Relaxed structures from a DFT study of these cases:
- the F-O pair (F off-centre on a vacant Rh site and interstitial O) in Rh (Fm-3m); 108-site supercell
- F off-centre on a vacant Rh site in Rh (Fm-3m); 108-site supercell
- interstitial O in Rh (Fm-3m); 108-site supercell

They can include metastable forms, forms that only their symmetry keeps from distorting, and reference structures, such as a clean host or a free molecule. Many lattices were held, and may come from another functional. Learned potentials proposed many of the starting structures, and made any amorphous part.

A supercell with F in place of Rh and interstitial O (1 F, 1 O and 107 Rh atoms), relaxed in r2SCAN:
109
Lattice="0 -11.4155 0 -11.4155 0 0 0 0 -11.4155" pbc="T T T"
Rh -7.606 -3.798 -11.414
Rh -5.715 -1.907 -11.414
O -10.655 -10.273 -10.273
Rh -1.971 -7.542 -9.583
Rh -7.604 -9.498 -9.498
Rh -3.801 -9.52 -9.52
Rh -9.478 -7.572 -9.507
Rh -5.703 -7.607 -9.514
Rh -11.408 -5.711 -9.52
Rh -7.596 -5.696 -9.512
Rh -3.795 -5.717 -9.522
Rh -9.511 -3.8 -9.514
Rh -5.701 -3.812 -9.512
Rh -1.906 -3.81 -9.514
Rh -7.604 -1.909 -9.504
Rh -3.817 -1.917 -9.512
Rh -0.015 -1.909 -9.498
Rh -5.713 -0.002 -9.514
Rh -1.941 -0.035 -9.507
Rh -9.447 -0.066 -9.394
F -0.519 -8.994 -8.994
Rh -9.478 -9.507 -7.572
Rh -5.703 -9.514 -7.607
Rh -7.6 -7.604 -7.604
Rh -3.805 -7.608 -7.608
Rh -9.489 -5.688 -7.608
Rh -5.699 -5.706 -7.611
Rh -1.905 -5.708 -7.608
Rh -7.601 -3.808 -7.605
Rh -3.807 -3.814 -7.611
Rh 0.001 -3.81 -7.607
Rh -9.507 -1.923 -7.587
Rh -5.705 -1.912 -7.605
Rh -1.909 -1.913 -7.604
Rh -7.59 -0.006 -7.587
Rh -3.825 -0.024 -7.608
Rh -0.006 -0.035 -7.572
Rh -1.971 -9.583 -7.542
Rh -11.345 -7.542 -7.542
Rh -11.408 -9.52 -5.711
Rh -7.596 -9.512 -5.696
Rh -3.795 -9.522 -5.717
Rh -9.489 -7.608 -5.688
Rh -5.699 -7.611 -5.706
Rh -1.905 -7.608 -5.708
Rh -11.406 -5.717 -5.717
Rh -7.599 -5.703 -5.703
Rh -3.805 -5.708 -5.708
Rh -9.507 -3.805 -5.697
Rh -5.705 -3.808 -5.705
Rh -1.902 -3.814 -5.706
Rh -7.605 -1.908 -5.699
Rh -3.81 -1.914 -5.703
Rh -0.001 -1.917 -5.696
Rh -9.508 -0.005 -5.698
Rh -5.708 -0.006 -5.697
Rh -1.905 -0.024 -5.688
Rh -7.606 -11.414 -3.798
Rh -9.511 -9.514 -3.8
Rh -5.701 -9.512 -3.812
Rh -1.906 -9.514 -3.81
Rh -7.601 -7.605 -3.808
Rh -3.807 -7.611 -3.814
Rh 0.001 -7.607 -3.81
Rh -9.507 -5.697 -3.805
Rh -5.705 -5.705 -3.808
Rh -1.902 -5.706 -3.814
Rh -7.607 -3.803 -3.803
Rh -3.808 -3.808 -3.808
Rh -0.001 -3.812 -3.812
Rh -9.514 -1.907 -3.798
Rh -5.71 -1.906 -3.803
Rh -1.908 -1.912 -3.808
Rh -3.816 -0.006 -3.805
Rh 0.001 -0.002 -3.8
Rh -5.715 -11.414 -1.907
Rh -7.604 -9.504 -1.909
Rh -3.817 -9.512 -1.917
Rh -0.015 -9.498 -1.909
Rh -9.507 -7.587 -1.923
Rh -5.705 -7.605 -1.912
Rh -1.909 -7.604 -1.913
Rh -7.605 -5.699 -1.908
Rh -3.81 -5.703 -1.914
Rh -0.001 -5.696 -1.917
Rh -9.514 -3.798 -1.907
Rh -5.71 -3.803 -1.906
Rh -1.908 -3.808 -1.912
Rh -7.612 -1.901 -1.901
Rh -3.814 -1.908 -1.908
Rh -0.009 -1.909 -1.909
Rh -9.51 -0.003 -1.907
Rh -1.926 -0.006 -1.923
Rh -9.447 -9.394 -0.066
Rh -0.119 -0.066 -0.066
Rh -5.713 -9.514 -0.002
Rh -1.941 -9.507 -0.035
Rh -7.59 -7.587 -0.006
Rh -3.825 -7.608 -0.024
Rh -0.006 -7.572 -0.035
Rh -9.508 -5.698 -0.005
Rh -5.708 -5.697 -0.006
Rh -1.905 -5.688 -0.024
Rh -3.816 -3.805 -0.006
Rh 0.001 -3.8 -0.002
Rh -9.51 -1.907 -0.003
Rh -1.926 -1.923 -0.006
Rh -7.606 -0.003 -0.003
Rh -3.815 -0.005 -0.005

A supercell with F in place of Rh and interstitial O (1 F, 1 O and 107 Rh atoms), relaxed in r2SCAN:
109
Lattice="0 -11.4155 0 -11.4155 0 0 0 0 -11.4155" pbc="T T T"
Rh -9.534 -9.513 -11.395
O -2.791 -10.438 -10.438
Rh -9.534 -11.395 -9.513
Rh -7.633 -9.515 -9.515
Rh -9.518 -7.618 -9.52
Rh -5.756 -7.571 -9.509
Rh -1.937 -7.552 -9.527
Rh -11.401 -5.718 -9.517
Rh -7.621 -5.701 -9.51
Rh -3.791 -5.721 -9.514
Rh -9.499 -3.816 -9.512
Rh -5.722 -3.805 -9.512
Rh -1.896 -3.809 -9.515
Rh -11.36 -1.94 -9.509
Rh -7.624 -1.898 -9.51
Rh -3.809 -1.917 -9.503
Rh -5.722 -0.007 -9.506
Rh -3.957 -9.361 -9.361
F -0.5 -9.282 -9.282
Rh -1.745 -0.187 -9.348
Rh -9.518 -9.52 -7.618
Rh -5.756 -9.509 -7.571
Rh -1.937 -9.527 -7.552
Rh -11.391 -7.583 -7.583
Rh -7.625 -7.608 -7.608
Rh -3.822 -7.562 -7.562
Rh -9.504 -5.706 -7.61
Rh -5.714 -5.696 -7.607
Rh -1.904 -5.699 -7.6
Rh -11.406 -3.818 -7.604
Rh -7.609 -3.807 -7.605
Rh -3.81 -3.812 -7.608
Rh -1.9 -1.963 -7.561
Rh -9.498 -1.91 -7.602
Rh -5.71 -1.906 -7.608
Rh -11.365 -0.034 -7.561
Rh -7.618 0 -7.604
Rh -3.82 -0.019 -7.598
Rh -11.401 -9.517 -5.718
Rh -7.621 -9.51 -5.701
Rh -3.791 -9.514 -5.721
Rh -9.504 -7.61 -5.706
Rh -5.714 -7.607 -5.696
Rh -1.904 -7.6 -5.699
Rh -11.411 -5.717 -5.717
Rh -7.608 -5.708 -5.708
Rh -3.812 -5.695 -5.695
Rh -9.507 -3.808 -5.701
Rh -5.712 -3.806 -5.705
Rh -1.9 -3.818 -5.694
Rh -11.408 -1.913 -5.692
Rh -7.607 -1.906 -5.707
Rh -3.808 -1.914 -5.7
Rh -9.503 -0.006 -5.698
Rh -5.714 0 -5.699
Rh -1.9 -0.014 -5.702
Rh -9.499 -9.512 -3.816
Rh -5.722 -9.512 -3.805
Rh -1.896 -9.515 -3.809
Rh -11.406 -7.604 -3.818
Rh -7.609 -7.605 -3.807
Rh -3.81 -7.608 -3.812
Rh -9.507 -5.701 -3.808
Rh -5.712 -5.705 -3.806
Rh -1.9 -5.694 -3.818
Rh -11.413 -3.807 -3.807
Rh -7.607 -3.805 -3.805
Rh -3.811 -3.809 -3.809
Rh -9.507 -1.912 -3.805
Rh -5.712 -1.906 -3.812
Rh -1.903 -1.907 -3.808
Rh -11.406 -0.004 -3.808
Rh -7.613 -0.005 -3.811
Rh -3.809 0.001 -3.807
Rh -1.9 -7.561 -1.963
Rh -11.36 -9.509 -1.94
Rh -7.624 -9.51 -1.898
Rh -3.809 -9.503 -1.917
Rh -9.498 -7.602 -1.91
Rh -5.71 -7.608 -1.906
Rh -11.408 -5.692 -1.913
Rh -7.607 -5.707 -1.906
Rh -3.808 -5.7 -1.914
Rh -9.507 -3.805 -1.912
Rh -5.712 -3.812 -1.906
Rh -1.903 -3.808 -1.907
Rh -7.619 -1.904 -1.904
Rh -3.808 -1.936 -1.936
Rh 0.001 -1.902 -1.902
Rh -9.507 -0.001 -1.908
Rh -5.74 -0.006 -1.937
Rh -1.891 -0.004 -1.913
Rh -1.745 -9.348 -0.187
Rh -3.936 -0.132 -0.132
Rh -5.722 -9.506 -0.007
Rh -11.365 -7.561 -0.034
Rh -7.618 -7.604 0
Rh -3.82 -7.598 -0.019
Rh -9.503 -5.698 -0.006
Rh -5.714 -5.699 0
Rh -1.9 -5.702 -0.014
Rh -11.406 -3.808 -0.004
Rh -7.613 -3.811 -0.005
Rh -3.809 -3.807 0.001
Rh -9.507 -1.908 -0.001
Rh -5.74 -1.937 -0.006
Rh -1.891 -1.913 -0.004
Rh -11.397 -0.005 -0.005
Rh -7.615 -0.001 -0.001

A supercell with F in place of Rh and interstitial O (1 F, 1 O and 107 Rh atoms), relaxed in r2SCAN:
109
Lattice="0 -11.4155 0 -11.4155 0 0 0 0 -11.4155" pbc="T T T"
O -2.699 -6.813 -10.297
Rh -9.524 -11.405 -9.52
Rh -7.639 -9.514 -9.513
Rh -3.784 -9.535 -9.508
Rh -1.48 -8.033 -9.484
Rh -9.501 -7.597 -9.519
Rh -5.719 -7.618 -9.501
Rh -11.393 -5.728 -9.508
Rh -7.616 -5.708 -9.514
Rh -9.514 -3.797 -9.514
Rh -5.741 -3.771 -9.509
Rh -1.895 -3.794 -9.501
Rh -11.414 -1.874 -9.513
Rh -7.631 -1.882 -9.512
Rh -3.805 -1.897 -9.514
Rh -5.715 0.001 -9.514
Rh -1.916 -0.012 -9.519
Rh -3.904 -5.609 -9.361
F -0.013 -9.499 -9.271
Rh -7.618 -11.413 -7.611
Rh -9.498 -9.502 -7.588
Rh -5.711 -9.515 -7.616
Rh -7.613 -7.603 -7.606
Rh -3.802 -7.619 -7.599
Rh -9.5 -5.692 -7.602
Rh -5.743 -5.693 -7.581
Rh -1.894 -5.711 -7.599
Rh -11.414 -3.802 -7.616
Rh -7.621 -3.793 -7.604
Rh -3.82 -3.77 -7.581
Rh -9.515 -1.895 -7.611
Rh -5.72 -1.892 -7.604
Rh -1.91 -1.9 -7.606
Rh -3.821 -0.013 -7.602
Rh -0.011 -0.014 -7.588
Rh -1.965 -9.568 -7.5
Rh -11.361 -7.547 -7.5
Rh -9.516 -11.413 -5.705
Rh -11.411 -9.518 -5.709
Rh -7.62 -9.514 -5.718
Rh -3.824 -9.517 -5.69
Rh -9.501 -7.599 -5.688
Rh -5.71 -7.607 -5.709
Rh -1.912 -7.601 -5.699
Rh -11.411 -5.689 -5.69
Rh -7.611 -5.696 -5.698
Rh -3.81 -5.703 -5.71
Rh -9.513 -3.795 -5.702
Rh -5.714 -3.799 -5.698
Rh -1.906 -3.803 -5.709
Rh -11.414 -1.893 -5.718
Rh -7.617 -1.896 -5.709
Rh -3.816 -1.902 -5.698
Rh -5.718 0 -5.702
Rh -1.914 -0.012 -5.688
Rh -9.51 -9.513 -3.805
Rh -5.73 -9.513 -3.813
Rh -1.906 -9.515 -3.807
Rh -11.413 -7.607 -3.807
Rh -7.606 -7.607 -3.825
Rh -3.813 -7.606 -3.804
Rh -9.504 -5.692 -3.805
Rh -5.713 -5.704 -3.803
Rh -1.907 -5.7 -3.804
Rh -7.609 -3.797 -3.804
Rh -3.809 -3.8 -3.803
Rh 0 -3.783 -3.813
Rh -9.511 -1.899 -3.807
Rh -5.716 -1.904 -3.804
Rh -1.906 -1.907 -3.825
Rh -7.614 -0.002 -3.807
Rh -3.821 -0.009 -3.805
Rh 0 -0.003 -3.805
Rh -11.408 -9.52 -1.902
Rh -7.624 -9.511 -1.901
Rh -3.825 -9.54 -1.942
Rh -9.497 -7.605 -1.922
Rh -5.731 -7.612 -1.924
Rh -1.901 -7.612 -1.92
Rh -11.388 -5.688 -1.942
Rh -7.608 -5.707 -1.909
Rh -3.813 -5.7 -1.909
Rh -9.505 -3.792 -1.91
Rh -5.71 -3.803 -1.901
Rh -1.901 -3.781 -1.924
Rh -7.614 -1.899 -1.903
Rh -3.806 -1.904 -1.909
Rh -0.002 -1.889 -1.901
Rh -9.513 0.001 -1.905
Rh -5.721 -0.008 -1.91
Rh -1.908 -0.016 -1.922
Rh -1.918 -9.561 -0.069
Rh -3.918 -7.731 -0.104
Rh -11.368 -7.595 -0.069
Rh -1.782 -5.595 -0.104
Rh -0.001 -11.412 -0.006
Rh -9.516 -9.511 -0.006
Rh -5.74 -9.542 -0.005
Rh -7.61 -7.606 -0.001
Rh -9.506 -5.697 -0.013
Rh -5.712 -5.696 0
Rh -11.387 -3.773 -0.005
Rh -7.612 -3.797 -0.002
Rh -3.817 -3.801 0
Rh -9.513 -1.894 -0.002
Rh -5.715 -1.901 -0.002
Rh -1.907 -1.903 -0.001
Rh -7.619 0 -0.002
Rh -3.816 -0.007 -0.013
